Simulation summary

WC gives a sheet of BiGaTe3 (remark: doubtful: the gap is so narrow that the bands may be crossed or inverted) a calculated smallest direct gap of 0.195 eV.

GGA-PBE gives ordered TiSi0.625Ge0.375 (space group #6) (-1% biaxial strain parallel to (001)) a density of states within about 0.4 eV of the Fermi level of 0.555 states/eV per atom.

vdW-DF2 gives RuCuAl (space group #216) (+1.5% biaxial strain parallel to (111)) a lowest optical phonon at the zone centre (negative if imaginary) of 176.6 cm⁻¹.

rSCAN gives ordered Ta0.5Nb0.5Ru (space group #123) (remark: doubtful: it includes the strain energy of another functional's geometry) a formation energy of -0.31 eV per atom.

PBE+D3 gives InGaNSb (space group #31) a density of states within about 0.2 eV of the Fermi level of 0.267 states/eV per atom.

SCAN predicts that wurtzite Si0.5Ge0.5 (space group #186) has a calculated smallest direct gap of 0.777 eV.

PET-MAD-S 1.6 (machine-learned potential) gives In2GaAl3N6 (space group #8) (+1.5% biaxial strain parallel to (001)) an energy relative to the unstrained cell of 5.571 meV/atom and a mean in-plane stress, positive in tension of 4.794 GPa.

GGA-PBEsol predicts that Bi3Sb2Te5 (space group #166) has a density of states within about 0.2 eV of the Fermi level of 0.559 states/eV per atom.